diffusion of the Mo self-interstitial along the coincidence interface of tetragonal MoSi2(110) with TiN(001), near-coincidence 6:12 cell, rotated through 1.7°, TiN layer under 2.7% and -3.8% in-plane strain; r²SCAN (remark: this method missed its lab check; an idealized interface; the defect's lowest form includes an antisite, and might come apart; a path might leave an antisite behind); energy barrier to migration along [-111] 2.70 eV; in-plane migration barrier perpendicular to [-111] 2.70 eV; lowest-direction migration energy relative to bulk 1.31 eV; migration barrier in the easiest direction minus the bulk's, plus the segregation energy -5.55 eV
Zr adatom on L12 Zr3Al(111) (Al/Zr-terminated), without surface reconstruction; RPBE (remark: the same calculation in r2SCAN missed its lab check on pure metals' adatoms; may include the magnetism of the slab's underside; uses lower magnetic states in which it wasn't relaxed); migration energy 0.16 eV; diffusion activation energy Q = E_f + Em, stoichiometric crystal at 300 °C 1.17 eV
VSi2 (P6222), interstitial V; GGA-PBEsol (remark: the same calculation in r2SCAN missed its lab check on diffusion in compounds); migration energy along the c axis 1.32 eV; activation energy for diffusion along c (formation + migration), stoichiometric crystal at 300 °C 6.91 eV
Al (Fm-3m), Si migration by the vacancy mechanism, path: the lowest for long-range travel, on Al's site, paired with a vacancy of Al; GGA-PBEsol; migration energy 0.55 eV
tetragonal MoSi2 (I4/mmm), vacancy-mediated migration of ruthenium, occupying the Mo lattice site, associated with a missing Mo atom; r²SCAN (remark: not checked against measurements; an upper bound; activation energies built on it missed their lab check); migration barrier within the (001) plane 6.32 eV; upper bound on the migration barrier for three-dimensional diffusion 8.29 eV; E_saddle,max (solute hops) − E_min (solute–vacancy pair) 5.12 eV
tetragonal Al3Nb (I4/mmm), V_Al-V_Nb divacancy, tetragonal D0_22-ordered, space group I4/mmm (No. 139); GGA-PBEsol (remark: the same calculation in r2SCAN missed its lab check on diffusion in compounds; a lower path may exist); migration barrier in the basal plane 2.56 eV; Q⊥c (formation plus migration), stoichiometric crystal at 300 °C 6.05 eV; migration energy along the c axis 3.41 eV; activation energy for diffusion along c (formation + migration), stoichiometric crystal at 300 °C 6.89 eV; migration barrier along the c axis relative to the lowest metastable state on the path 3.22 eV
La adatom on the Si-terminated (112) surface of ThSi2-type LaSi2, unreconstructed surface, lowest-energy termination; RPBE (remark: the same calculation in r2SCAN missed its lab check on pure metals' adatoms; uses lower magnetic states in which it wasn't relaxed; this ideal face wouldn't be stable in equilibrium); barrier height for migration crosswise to [-110] 1.09 eV; diffusion activation energy normal to [-110], including the defect formation energy, for the stoichiometric crystal at 300 °C 3.90 eV
cubic AlNi (Pm-3m), V_Ni migration, diffusion of the material's own atoms; optB86b-vdW on r2SCAN geometries (remark: not checked against measurements; an upper bound; activation energies built on it missed their lab check); migration energy for three-dimensional diffusion 2.52 eV
β-N4Si3, Ag_i migration, path: the lowest for long-range travel along one line, charge +1; r²SCAN (remark: not checked against measurements); migration energy 0.07 eV; migration volume (positive if pressure raises the barrier) 0.1 Å3; slope of migration energy vs. tensile biaxial strain in the (001) plane -7 meV/%; change in migration barrier per unit tensile strain, uniaxial stress along [100] -2 meV/%
tetragonal N2TaTi (I41/amd), Cu_i migration, ordered phase of the alloy; r²SCAN (remark: not checked against measurements); activation energy for migration in the [100] direction 0.89 eV; migration energy for three-dimensional diffusion 0.92 eV; solution energy at the highest saddle point, relative to bulk Cu 7.99 eV
bcc Mo, vacancy-mediated silicon diffusion on the molybdenum sublattice, path: the lowest for long-range travel; GGA-PBEsol; migration energy 1.30 eV
diffusion of the interstitial O in bulk θ-CuAl2; GGA-PBEsol (remark: not checked against measurements); Em 1.18 eV
Hf atom adsorbed on the Al-terminated (101) surface of D0_22 Al3Hf, unreconstructed surface, lowest-energy termination; r²SCAN (remark: this method missed its lab check on pure metals' adatoms; its lowest form is Hf on Al's site plus Al adatom; may include the magnetism of the slab's underside; uses lower magnetic states in which it wasn't relaxed); migration energy barrier in the [010] direction 0.84 eV; total activation energy of diffusion (E_form + E_mig) in the [010] direction, stoichiometric crystal at 300 °C 2.29 eV; saddle-point energy for migration along [010] relative to the path's lowest metastable state 0.35 eV
orthorhombic MoN (Pnma), Al_i migration, setting with b shortest and a longest; PBEsol on r2SCAN geometries (remark: not checked against measurements; the perfect host can distort, which makes this less sure); activation energy for migration in the [010] direction 2.46 eV; migration energy for three-dimensional diffusion 2.65 eV; solution energy at the highest saddle point, relative to bulk Al 8.99 eV
YSi (Cmcm), interstitial Si; r²SCAN (remark: this method missed its lab check on diffusion in compounds; a lower path may exist); energy barrier for migration in the a direction, Em 1.23 eV; activation energy for diffusion along a (formation + migration), stoichiometric crystal at 300 °C 4.41 eV; migration barrier along b 1.23 eV; activation energy Q for diffusion ∥ b, defect formation energy plus migration barrier, stoichiometric compound at 300 °C 4.41 eV; migration energy along the c axis 0.81 eV; activation energy for diffusion along c (formation + migration), stoichiometric crystal at 300 °C 3.99 eV
cubic NW (Pm-3m), Cu_i migration; RPBE on r2SCAN geometries (remark: not checked against measurements; a lower path may be missing); migration energy for three-dimensional diffusion 3.83 eV; solution energy at the highest saddle point, relative to bulk Cu 6.50 eV
hafnon (HfO4Si), H_i migration, path: the lowest for long-range travel along one line, charge +1; HSE (remark: not checked against measurements); migration energy 0.39 eV; migration volume (positive if pressure raises the barrier) -0.1 Å3; slope of migration energy vs. tensile biaxial strain in the (001) plane 17 meV/%; smallest signed change in migration barrier per unit tensile strain over all orientations, uniaxial stress along [100] 8 meV/%; (∂Em/∂ε)_max over orientations, uniaxial stress along [100], tension positive 9 meV/%
4H-CSi, Au_i migration, path: the lowest for long-range travel within one plane, charge +1; r²SCAN (remark: not checked against measurements); migration energy 1.00 eV
Ir surface vacancy at the fcc Ir (100) surface, without surface reconstruction; r²SCAN (remark: this method missed its lab check on pure metals' adatoms); migration energy 1.55 eV; activation energy of diffusion, formation plus migration 2.22 eV
cubic CZr (Fm-3m), vacancy-mediated migration of copper, occupying the C lattice site, associated with a missing C atom; HSE06 on r2SCAN geometries (remark: not checked against measurements; a hybrid on so coarse a k-mesh is unreliable in a metal; activation energies built on it missed their lab check); migration energy for three-dimensional diffusion 3.01 eV
TiB2 (P6/mmm), Ni migration by the interstitial mechanism; RPBE on r2SCAN geometries (remark: not checked against measurements); migration barrier within the (001) plane 0.38 eV; upper bound on the migration barrier for three-dimensional diffusion 1.43 eV
the Rh adatom on Rh/Si-terminated MnP-type RhSi(010), ideal cut; GGA-PBEsol (remark: the same calculation in r2SCAN missed its lab check on pure metals' adatoms); migration energy barrier in the [100] direction 1.21 eV; total activation energy of diffusion (E_form + E_mig) in the [100] direction, stoichiometric crystal at 300 °C 1.55 eV
diffusion of the W self-interstitial along the (211) twin boundary in C11b WSi2; RPBE (remark: not checked against measurements; the defect's lowest form includes an antisite, and might come apart; a path might leave an antisite behind; may depend on the cell's width); energy barrier to migration along [1-20] 2.49 eV; energy barrier to migration along [21-5] 2.49 eV; lowest-direction migration energy relative to bulk 0.95 eV; migration barrier in the easiest direction minus the bulk's, plus the segregation energy -4.58 eV
diffusion of the Al vacancy along the metastable form of the coincidence interface of NiAl(110) with N-terminated wurtzite AlN(000-1), near-coincidence 8:11 cell, rotated through 12.4°, AlN layer under 3.7% and -2.7% in-plane strain; r²SCAN (remark: this method missed its lab check; an idealized interface; the clean interface may be only metastable); energy barrier to migration along [001] 2.84 eV; energy barrier to migration along [1-10] 2.60 eV; lowest-direction migration energy relative to bulk 0.61 eV; migration barrier in the easiest direction minus the bulk's, plus the segregation energy -0.94 eV